DFT results

BaCaRuAlO6 in F-43m, No. 216 was studied in r2SCAN meta-GGA (remark: not the ground state), where its calculated bandgap energy equals 0.6 eV.
Within PET-OMat-S (machine-learned potential), Zr2Co2Cu in Immm, No. 71 is found to have an isotropic shear modulus μ (Hill approximation) of 36.70 GPa, an isotropic Young's modulus in the Voigt–Reuss–Hill (VRH) scheme of 101.5 GPa, a VRH Poisson's ratio of 0.383, a polycrystalline P-wave velocity of 4.966 km s⁻¹, a transverse wave speed cT in a polycrystalline solid of 2.165 km s⁻¹ and an elastic Debye temperature θD of 292.4 K.
Within r2SCAN meta-GGA, MgGaSiN3 in Cc, No. 9 (-1% biaxial strain in the (001) plane) is found to have a strain energy of 3.016 meV atom⁻¹ and an average in-plane normal stress (+ tensile, − compressive) of -4.382 GPa.
ordered Ba3ZnGa0.5In1.5 in Immm, No. 71 was studied in PET-OMat-S (machine-learned potential), where its mean atomic volume equals 37 Å³/atom.
Cu3AsTe4 in Pmn21 was studied in PET-MAD-S 1.6 (machine-learned potential), where its isotropic shear modulus μ (Hill approximation) equals 19.47 GPa, its isotropic Young's modulus in the Voigt–Reuss–Hill (VRH) scheme equals 51.98 GPa, its VRH Poisson's ratio equals 0.335, its polycrystalline P-wave velocity equals 3.604 km s⁻¹, its transverse wave speed cT in a polycrystalline solid equals 1.795 km s⁻¹ and its elastic Debye temperature θD equals 200.7 K.
zincblende AlN (+1.5% shear strain between [110] and [001]) was studied in HSE06 hybrid DFT (remark: doubtful), where its electron effective mass equals 0.36 m₀.
Zr2MoSi2 in P4/mbm, No. 127 was studied in MS2, where its density of states within about 0.2 eV of the Fermi energy equals 0.355 states/eV per atom.
Within SevenNet-0 (machine-learned potential), Fe2CoNiGe8 in Immm, No. 71 (+0.8% biaxial strain in the (010) plane) is found to have a strain energy of 1.291 meV atom⁻¹ and an average in-plane normal stress (+ tensile, − compressive) of 1.490 GPa.
Within rMGGAC, ordered BeBr1.5I0.5 in Cm, No. 8 is found to have an electron effective mass of 0.85 m₀.
Within DFT (PBEsol), Sr2RuS4 in I4/mmm, No. 139 is found to have a mean atomic volume of 22 Å³/atom.
MgScAl6 in P4/mmm, No. 123 (+0.5% biaxial strain in the (001) plane) was studied in PET-OMAD-S (machine-learned potential), where its strain energy equals 0.349 meV atom⁻¹ and its average in-plane normal stress (+ tensile, − compressive) equals 0.650 GPa.
Within PET-MAD-S 1.6 (machine-learned potential), In2Al3As3Bi2 in Imm2, No. 44 is found to have a bulk elastic modulus of 54 GPa.
Within HSE06 hybrid DFT, Sc4InSnC2 in P-6m2, No. 187 is found to have a mean atomic volume of 18 Å³/atom.
Within r2SCAN meta-GGA, Ge3Si in P21/m (+2% biaxial strain in the (001) plane, other dimensions held) is found to have an avg. NN distance rNN of 2.439 angstrom, a minimum distance from Si to its nearest neighbors of 2.418 angstrom and a maximum first-shell bond length around silicon of 2.465 angstrom.
VRe2 in Fd-3m was studied in DFT (PBEsol), where its total magnetic moment per atom equals 0.4 μB per atom.
TaRu in Cmcm, No. 63 (on the lattice of TaCu) was studied in HSE06 hybrid DFT, where its calculated bandgap energy equals 0.0 eV.